First-principles data

According to DFT (r2SCAN), ScNi2Sb (scandium nickel antimonide) (Fm-3m, no. 225) has a calculated density of 7.91 g/cm3, a decomposition energy ΔEd (compound minus competing phases) of 210 meV/atom, a cohesive energy of 4.50 eV/atom and a DOS(EF) of 0.44 per eV per atom.
At the r2SCAN+rVV10 level, Ba2HgP2 (barium mercury phosphide) (Cmc2_1, no. 36) shows a calculated density of 5.90 g/cm3, a decomposition energy ΔEd (compound minus competing phases) of 14 meV/atom and a cohesive energy of 3.47 eV/atom.
At the DFT (PBEsol) level, CoTi2S4 (Fd-3m) shows a calculated density of 4.04 g/cm3 and a DOS(EF) of 0.68 per eV per atom.
According to DFT (r2SCAN), Ba2CuNbO6 (barium copper niobium oxide) (I4/mmm, no. 139) has a calculated density of 6.44 g/cm3, a decomposition energy ΔEd (compound minus competing phases) of 63 meV/atom, a cohesive energy of 5.66 eV/atom and a DOS(EF) of 0.12 per eV per atom.
At the r2SCAN+U level, CsTlMnCl6 (cesium thallium manganese chloride) (F-43m, no. 216) shows a calculated density of 3.69 g/cm3 and a decomposition energy ΔEd (compound minus competing phases) of 85 meV/atom.
At the r2SCAN+rVV10 level, MgMnS3 (magnesium manganese sulfide) (Fddd, no. 70) shows a calculated density of 3.14 g/cm3 and a cohesive energy of 3.91 eV/atom.
At the DFT (LDA) level, SrPb2(PF6)F5 (P1) shows a calculated density of 5.46 g/cm3.
At the DFT (r2SCAN) level, the Sr-Tl-Bi compound Sr2Tl3Bi5 (Cmmm, no. 65) shows a calculated density of 9.46 g/cm3, a decomposition energy ΔEd (compound minus competing phases) of 34 meV/atom, a cohesive energy of 2.53 eV/atom and a DOS(EF) of 0.28 per eV per atom.
At the r2SCAN+U level, Cr2HMoO6 (Pmn2_1, no. 31) shows a calculated density of 5.09 g/cm3 and a decomposition energy ΔEd (compound minus competing phases) of 43 meV/atom.
At the DFT (r2SCAN) level, orthorhombic lanthanum scandate shows a calculated density of 5.78 g/cm3, a decomposition energy ΔEd (compound minus competing phases) of -63 meV/atom and a cohesive energy of 7.13 eV/atom. Measurements on it find a density of 5.786 g/cm³ (perovskite, from unit-cell volume).
According to DFT (r2SCAN), Li3Ni4MnO8 (C2/m) has a calculated density of 5.29 g/cm3, a decomposition energy ΔEd (compound minus competing phases) of 14 meV/atom, a cohesive energy of 4.74 eV/atom and a DOS(EF) of 0.23 per eV per atom.
At the r2SCAN+rVV10 level, FeCrBr6 (iron chromium bromide) (R3, no. 146) shows a calculated density of 4.55 g/cm3, a decomposition energy ΔEd (compound minus competing phases) of -2 meV/atom and a cohesive energy of 3.07 eV/atom.
At the DFT (r2SCAN) level, Mn2TaVO6 (manganese tantalum vanadium oxide) (Pc, no. 7) shows a calculated density of 6.58 g/cm3, a decomposition energy ΔEd (compound minus competing phases) of 41 meV/atom and a cohesive energy of 6.13 eV/atom.
According to DFT (r2SCAN), RbLi2YF6 (Pmma) has a calculated density of 3.73 g/cm3, a decomposition energy ΔEd (compound minus competing phases) of 98 meV/atom and a cohesive energy of 4.90 eV/atom.
According to r2SCAN+rVV10, C6FRb (P-3m1, no. 164) has a calculated density of 2.87 g/cm3, a decomposition energy ΔEd (compound minus competing phases) of 69 meV/atom, a cohesive energy of 6.66 eV/atom and a DOS(EF) of 0.00 per eV per atom.
At the r2SCAN+U level, LiNiRuO4 (Imma) shows a calculated density of 5.15 g/cm3 and a DOS(EF) of 0.075 per eV per atom.
At the DFT (PBE) level, TaOs (P4/nmm) shows a calculated density of 18.88 g/cm3, a decomposition energy ΔEd (compound minus competing phases) of 53 meV/atom, a cohesive energy of 8.49 eV/atom and a DOS(EF) of 0.89 per eV per atom.
At the DFT (r2SCAN) level, RhAs3 (Im-3) shows a calculated density of 7.09 g/cm3, a decomposition energy ΔEd (compound minus competing phases) of -68 meV/atom and a cohesive energy of 4.01 eV/atom. Measurements on it find a density of 7.21 g/cm³ (skutterudite, 298 K, X-ray density).
According to DFT (r2SCAN), Na5Tl2Bi (R3m) has a calculated density of 5.57 g/cm3, a decomposition energy ΔEd (compound minus competing phases) of 49 meV/atom, a cohesive energy of 1.77 eV/atom and a DOS(EF) of 0.18 per eV per atom.
At the DFT (r2SCAN) level, Th5OsAs4 (thorium osmium arsenide) (P4/nmm, no. 129) shows a calculated density of 10.21 g/cm3, a decomposition energy ΔEd (compound minus competing phases) of 25 meV/atom, a cohesive energy of 6.25 eV/atom and a DOS(EF) of 0.55 per eV per atom.
According to DFT (r2SCAN), Rb2MgFeF6 (rubidium magnesium iron fluoride) (I4/mmm, no. 139) has a calculated density of 4.36 g/cm3, a decomposition energy ΔEd (compound minus competing phases) of 5 meV/atom and a cohesive energy of 4.42 eV/atom.
At the DFT (PBE) level, ThCr2Si2-type As2Rh2Sr shows a calculated density of 7.29 g/cm3, a cohesive energy of 4.59 eV/atom and a DOS(EF) of 0.70 per eV per atom.
At the r2SCAN+U level, Sr2MnTaO6 (C2/m) shows a calculated density of 6.73 g/cm3 and a decomposition energy ΔEd (compound minus competing phases) of -23 meV/atom.
According to optB86b-vdW, LiOH·H2O (C2/m) has a calculated density of 1.53 g/cm3 and a decomposition energy ΔEd (compound minus competing phases) of -23 meV/atom. Measurements on it find a density of 1.51 g/cm³ (293 K).
According to r2SCAN+U+rVV10, TlCoCl3 (Pm-3m) has a calculated density of 5.34 g/cm3 and a decomposition energy ΔEd (compound minus competing phases) of 24 meV/atom.
According to r2SCAN+U, Cs2NaMnBr6 (cesium sodium manganese bromide) (C2/m, no. 12) has a calculated density of 3.96 g/cm3 and a decomposition energy ΔEd (compound minus competing phases) of 28 meV/atom.
At the DFT (r2SCAN) level, BrClEu2F2 (P2_1/m, no. 11) shows a calculated density of 6.02 g/cm3, a decomposition energy ΔEd (compound minus competing phases) of 53 meV/atom and a cohesive energy of 4.80 eV/atom.
At the DFT (r2SCAN) level, ZnMn2Se4 (zinc manganese selenide) (Fd-3m, no. 227) shows a calculated density of 5.39 g/cm3, a decomposition energy ΔEd (compound minus competing phases) of 33 meV/atom, a cohesive energy of 3.35 eV/atom and a DOS(EF) of 0.39 per eV per atom.
According to DFT (r2SCAN), L21-AlNi2Ti has a calculated density of 6.39 g/cm3, a cohesive energy of 5.03 eV/atom and a DOS(EF) of 0.83 per eV per atom. Experiment gives it a density of 6.38 g/cm³ (DO3).
At the DFT (r2SCAN) level, Rb2MgBeF6 (rubidium magnesium beryllium fluoride) (Fm-3m, no. 225) shows a calculated density of 4.38 g/cm3, a decomposition energy ΔEd (compound minus competing phases) of 193 meV/atom and a cohesive energy of 4.50 eV/atom.
According to r2SCAN+U, inverse spinel CuFe2O4 (Imma) has a calculated density of 5.35 g/cm3 and a decomposition energy ΔEd (compound minus competing phases) of 42 meV/atom. As measured, CuFe2O4 (spinel) has a density of 5.35 g/cm³ (X-ray density).
According to r2SCAN+rVV10, As2S2Se (P2_1/c, no. 14) has a calculated density of 4.00 g/cm3, a decomposition energy ΔEd (compound minus competing phases) of -8 meV/atom and a cohesive energy of 3.17 eV/atom.